Computed values

Task: estimate the r2SCAN+U result for CoMnO2(BO3) (space group P21/c).
Answer: crystallographic density Dx 4.88 g/cm3 and E_compound − E_competing phases 73 meV per atom

Q: What does DFT-r2SCAN give for Y4Co19Ir (space group Immm)?
A: The average volume per atom is 14.1 Å3/atom.

Q: What does r2SCAN+U give for CrMo2O6 (space group P42/mnm)?
A: The max. atomic moment is 2.45 μ_B, the saturation magnetisation μ_0M_s is 0.71 T and the ferromagnetic stabilization energy relative to the lowest competing magnetic order is 31 meV per magnetic atom.

Q: What does DFT-r2SCAN give for NiHfH3 (space group Cmcm, no. 63)?
A: The average volume per atom is 7.6 Å3/atom.

Task: estimate the r2SCAN+rVV10 result for Mg3P2 (space group P42/nmc, no. 137).
Answer: magnetic moment 0.00 μB per atom

Task: estimate the r2SCAN+rVV10 result for Sn2ZnSb2 (space group F222, no. 22).
Answer: average volume per atom 31.8 Å3/atom

Q: What does DFT-r2SCAN give for Sr2MgAlN3 (space group P-1)?
A: The formation energy is -1.06 eV/atom.

Q: What does DFT-r2SCAN give for Sn3Ge2 (space group I41/amd, no. 141)?
A: The average volume per atom is 30.1 Å3/atom.